DFT results

DFT (r2SCAN) run on amorphous Ga2O3 (a-Ga2O3), Ga atom (neighbours O at 1.82, 1.88, 1.89 and 1.92 Å; nearest metal Ga at 3.15 Å; 4.19 Å from the defect) at an O vacancy (charge +1; the missing O was bonded to 3 Ga; nearest metals Ga at 1.8 Å, Ga at 1.8 Å, Ga at 2.8 Å, Ga at 3.1 Å and Ga at 3.6 Å) (remark: not checked against measurements; a learned potential made the glass; this method's Ga and In couplings were 30 to 70% too small in two measured radicals; the isotropic part lacks core polarization; this form is never the stable one in HSE06) finished: ⁶⁹Ga isotropic hyperfine coupling constant = 67.3 MHz, gallium-69 principal hyperfine value of least magnitude = 64.2 MHz, intermediate-magnitude principal component of the gallium-69 hyperfine interaction = 64.3 MHz, ⁶⁹Ga hyperfine tensor eigenvalue of greatest magnitude = 73.3 MHz
DFT (r2SCAN) run on a-Ga-Zn-O (cation ratio Ga:Zn = 1:2), Ga atom (neighbours O at 1.81, 1.86, 1.88 and 1.91 Å; nearest metal Zn at 2.84 Å; 4.48 Å from the defect) at an O vacancy (charge +1; the missing O was bonded to 2 Ga and 1 Zn; nearest metals Ga at 1.7 Å, Zn at 1.9 Å, Zn at 2.5 Å, Ga at 3.2 Å and Zn at 3.6 Å) (remark: not checked against measurements; a learned potential made the glass; this method's Ga and In couplings were 30 to 70% too small in two measured radicals; the isotropic part lacks core polarization; this form is never the stable one in HSE06) finished: ⁶⁹Ga isotropic hyperfine coupling constant = 40.6 MHz, gallium-69 principal hyperfine value of least magnitude = 38.8 MHz, intermediate-magnitude principal component of the gallium-69 hyperfine interaction = 39.2 MHz, ⁶⁹Ga hyperfine tensor eigenvalue of greatest magnitude = 43.8 MHz
DFT (r2SCAN) run on amorphous InGaZnO4 (a-InGaZnO4), Ga atom (neighbours O at 1.84, 1.84 and 1.87 Å; nearest metal Zn at 2.85 Å; 1.67 Å from the defect) with the most spin in its sphere at an O vacancy (charge +1; the missing O was bonded to 1 In, 1 Ga and 1 Zn; nearest metals Ga at 1.7 Å, Zn at 2.1 Å, In at 2.2 Å, Zn at 2.8 Å and Zn at 3.0 Å) (remark: not checked against measurements; a learned potential made the glass; this method's Ga and In couplings were 30 to 70% too small in two measured radicals; the isotropic part lacks core polarization; this form is never the stable one in HSE06) finished: ⁶⁹Ga isotropic hyperfine coupling constant = 1624 MHz, gallium-69 principal hyperfine value of least magnitude = 1557 MHz, intermediate-magnitude principal component of the gallium-69 hyperfine interaction = 1559 MHz, ⁶⁹Ga hyperfine tensor eigenvalue of greatest magnitude = 1758 MHz
DFT (r2SCAN) run on a-In–Ga–Zn–O with cation ratio In:Ga:Zn = 2:1:2, Ga atom (neighbours O at 1.84, 1.85 and 1.89 Å; nearest metal Zn at 3.12 Å; 1.8 Å from the defect) with the most spin in its sphere at an O vacancy (charge +1; the missing O was bonded to 2 In, 1 Ga and 1 Zn; nearest metals Ga at 1.8 Å, Zn at 1.9 Å, In at 2.7 Å, In at 2.8 Å and Zn at 3.3 Å) (remark: not checked against measurements; a learned potential made the glass; this method's Ga and In couplings were 30 to 70% too small in two measured radicals; the isotropic part lacks core polarization; this form is never the stable one in HSE06) finished: ⁶⁹Ga isotropic hyperfine coupling constant = 921 MHz, gallium-69 principal hyperfine value of least magnitude = 874 MHz, intermediate-magnitude principal component of the gallium-69 hyperfine interaction = 874 MHz, ⁶⁹Ga hyperfine tensor eigenvalue of greatest magnitude = 1013 MHz
HSE06 on r2SCAN geometries run on a-Ga-Zn-O (cation ratio Ga:Zn = 5:1), Ga atom (neighbours O at 1.82, 1.91 and 1.96 Å; nearest metal Ga at 3.10 Å; 2.02 Å from the defect) with the most spin in its sphere at an O vacancy holding one H (charge 0; as H on metal; the missing O was bonded to 3 Ga; nearest metals Ga at 1.8 Å, Ga at 2.0 Å, Ga at 2.1 Å, Ga at 3.2 Å and Ga at 3.4 Å) (remark: not checked against measurements; a learned potential made the glass; it may ionize in a larger cell; this method's Ga and In couplings were 30 to 70% too small in two measured radicals; the isotropic part lacks core polarization; this form is never the stable one in HSE06) finished: ⁶⁹Ga isotropic hyperfine coupling constant = 4748 MHz, gallium-69 principal hyperfine value of least magnitude = 4677 MHz, intermediate-magnitude principal component of the gallium-69 hyperfine interaction = 4678 MHz, ⁶⁹Ga hyperfine tensor eigenvalue of greatest magnitude = 4888 MHz
DFT (r2SCAN) run on a-In–Ga–Zn–O with cation ratio In:Ga:Zn = 1:3:6, Ga atom (neighbours O at 1.81, 1.84, 1.87 and 1.88 Å; nearest metal Zn at 2.89 Å; 2.83 Å from the defect) at interstitial H (charge 0; as H on metal; nearest metals Zn at 1.7 Å, Zn at 1.7 Å, Ga at 2.8 Å, Zn at 2.8 Å and Zn at 3.1 Å) (remark: a learned potential made the glass; the structure isn't a minimum in HSE06; this method's Ga and In couplings were 30 to 70% too small in two measured radicals; the isotropic part lacks core polarization; this form is never the stable one in HSE06) finished: ⁶⁹Ga isotropic hyperfine coupling constant = -31.5 MHz, gallium-69 principal hyperfine value of least magnitude = -31.0 MHz, intermediate-magnitude principal component of the gallium-69 hyperfine interaction = -31.5 MHz, ⁶⁹Ga hyperfine tensor eigenvalue of greatest magnitude = -32.2 MHz
LAK on r2SCAN geometries run on a-In–Ga–Zn–O with cation ratio In:Ga:Zn = 5:1:6, Ga atom (neighbours O at 1.80, 1.85, 1.91 and 1.93 Å; nearest metal In at 3.02 Å; 1.91 Å from the defect) at an O vacancy (charge +1; the missing O was bonded to 1 In, 1 Ga and 2 Zn; nearest metals Ga at 1.9 Å, In at 2.0 Å, Zn at 2.0 Å, Zn at 2.8 Å and Zn at 2.9 Å) (remark: not checked against measurements; a learned potential made the glass; it may ionize in a larger cell; the isotropic part lacks core polarization; this form is never the stable one in HSE06) finished: ⁶⁹Ga isotropic hyperfine coupling constant = 115 MHz, gallium-69 principal hyperfine value of least magnitude = 98.0 MHz, intermediate-magnitude principal component of the gallium-69 hyperfine interaction = 100 MHz, ⁶⁹Ga hyperfine tensor eigenvalue of greatest magnitude = 147 MHz
DFT (r2SCAN) run on amorphous In-Ga oxide (In:Ga = 1:5), Ga atom (neighbours O at 1.81, 1.82 and 1.87 Å; nearest metal Ga at 2.74 Å; 1.84 Å from the defect) at an O vacancy (charge +1; the missing O was bonded to 3 Ga; nearest metals Ga at 1.8 Å, Ga at 2.2 Å, Ga at 2.4 Å, Ga at 3.4 Å and Ga at 3.5 Å) (remark: not checked against measurements; a learned potential made the glass; this method's Ga and In couplings were 30 to 70% too small in two measured radicals; the isotropic part lacks core polarization; this form is never the stable one in HSE06) finished: ⁶⁹Ga isotropic hyperfine coupling constant = 677 MHz, gallium-69 principal hyperfine value of least magnitude = 623 MHz, intermediate-magnitude principal component of the gallium-69 hyperfine interaction = 626 MHz, ⁶⁹Ga hyperfine tensor eigenvalue of greatest magnitude = 782 MHz